Simulation summary

amorphous InGaZnO4, O atom (bonded to 3 In and 1 Zn; 2.80 Å from the defect) at an O vacancy holding two H (charge 0; as two H on metals; the missing O was bonded to 2 In, 1 Ga and 1 Zn; nearest metals Ga at 2.1 Å, In at 2.2 Å, Zn at 2.3 Å, In at 2.5 Å and Zn at 3.2 Å) / HSE06 on r2SCAN geometries (remark: such values missed their lab check; a learned potential made the glass) / nuclear quadrupole coupling constant C_Q of ¹⁷O: -1.32 MHz